Task: estimate the r²SCAN result for delafossite silver indium oxide (R-3m).
Answer: average on-site force constant of Ag 126 N/m, average on-site force constant of In 267 N/m and average on-site force constant of O 190 N/m

Task: estimate the HSE06 + spin-orbit coupling result for electrons in CdGaPS (R3m).
Answer: (PF/τ)_max (600 K, abs(S) ≥ 100 μV/K) 4.0 ×10¹⁰ W/(m K² s)